Simulation summary

compound & space group & method & formation energy per atom [eV/atom] \\
\hline
TlBaBiSnTe5 & Cmc21 & r²SCAN+rVV10 & -0.67 \\
monoclinic Pb3Cr2O8 & C2/c, #15 & r²SCAN+U & -1.63 \\
spinel CdSc2S4 & - & HSEsol & -1.80 \\
MnRhBe2 & Fm-3m & PBE & -0.40 \\